Computed values

crystal, space group, system, theory, remark, result
HfSiO4, I41/amd, "F on O's site next to Ti on Hf's site, charge 0, spin 1/2, about Cs symmetry", DD-PBE0 on HSE06 geometries, -, net spin on all the F atoms 0.02 electrons; net spin on all the Hf atoms 0.01 electrons; net spin on all the O atoms 0.05 electrons; net spin on all the Si atoms 0.00 electrons; net spin on all the Ti atoms 0.92 electrons
wurtzite gallium nitride, P63mc, "(F(N)–P(N)) defect complex, +1 charge state, S = 1/2, symmetry close to C1", PBEsol on HSE06 geometries, this charge is never the stable one, net spin on all the F atoms 0.10 electrons; net spin on all the Ga atoms 0.51 electrons; net spin on all the N atoms 0.35 electrons; net spin on all the P atoms 0.03 electrons